{"formula": "bare α-Al2O3 (0001) substrate", "case": "surface Al atom (bonded to 2 O, and to 2 F of the adsorbate; 0.9 Å above the adsorbate-free surface's top heavy atom) beside the adsorbed product of the step MoF6 → MoF5* + F*, surface concentration Γ = 0.73 nm⁻²", "xc": "r2SCAN on r2SCAN+rVV10 geometries", "remark": "the product may have lower forms", "ground-state Bader charge of Al [e]": 2.51, "q_Bader(Al) with the core hole (hole charge included) [e]": 3.02}